Simulation summary

compound & case & functional & R(H-As) in the transition-state geometry, new bond [Å] & R(H-Ga) in the transition-state geometry, new bond [Å] & d(H–H) at the TS (bond cleaved) [Å] & lower bound on ν‡ (imaginary mode, absolute value) [cm-1] \\
\hline
bare GaAs(110) & reaction H2 → H* + H* (dissociative adsorption), 1.35 nm² cell & r2SCAN+rVV10 & 1.82 & 1.67 & 1.17 & 1095 \\